r2SCAN+rVV10 run on film of Im-3m Fe(110) on P63mc CdSe(11-20) finished: shortest interatomic distance across the interface = 2.39 angstrom, interface dipole = 0.526 eV
r2SCAN+rVV10 run on film of F-43m BeSe(100) on P-43m Cu3VSe4(100) finished: shortest interatomic distance across the interface = 2.30 angstrom
r2SCAN+rVV10 run on film of Pm-3m TbHg(100) on C2/m Ga2O3(100) finished: shortest interatomic distance across the interface = 2.11 angstrom, interface dipole = -0.631 eV
r2SCAN+rVV10 run on film of Fm-3m Al(110) on R-3m SrCN2(01-12) finished: shortest interatomic distance across the interface = 2.00 angstrom, interface dipole = 2.52 eV
r2SCAN+rVV10 run on film of C2/m CuAl(001) on I-42d AgGaS2(101) finished: shortest interatomic distance across the interface = 2.26 angstrom, interface dipole = -0.254 eV
r2SCAN+rVV10 run on Pm-3m ScRh3(110) on Fm-3m KF(100), fit 2 finished: shortest interatomic distance across the interface = 2.16 angstrom, interface dipole = 3.25 eV
r2SCAN+rVV10 run on film of P-1 HfZrO4(001) [baddeleyite (001)] on R-3c PrAlO3(01-12) finished: shortest interatomic distance across the interface = 1.89 angstrom
r2SCAN+rVV10 run on film of Pm-3m ScPt3(110) on P63/mmc LiO(11-20), fit 2 finished: shortest interatomic distance across the interface = 1.90 angstrom, interface dipole = -0.394 eV